{"formula": "LaBiCu2O4", "sg": "P-3m1", "xc": "PBEsol", "elastic Debye temperature [K]": 240.8}
{"formula": "CeFeGa2", "sg": "Cmcm", "xc": "PBEsol", "formation energy [eV per atom]": -0.4}
{"formula": "MnS2", "sg": "P-3m1", "case": "+3.6% equibiaxial strain in (0001)", "measured": "unstrained MnS2 (Pa-3): ordered moment = 5 μB (for Mn, 4.2 K)", "xc": "rev-vdW-DF2", "density of states within about 0.2 eV of the Fermi level [states/eV per atom]": 0.485, "mean Fermi velocity [10⁵ m/s]": 2.103, "spin polarisation near the Fermi level [%]": -67.93, "largest spin moment on one atom [μB]": 2.872, "magnetocrystalline anisotropy (positive for an easy axis) [meV/atom]": -0.007, "magnetocrystalline anisotropy per volume (positive for an easy axis) [MJ/m³]": -0.068}
{"formula": "Ta2Nb2VC5", "sg": "R3m", "case": "-0.75% biaxial strain in the (0001) plane", "xc": "PBEsol", "volume [Å³ per atom]": 10}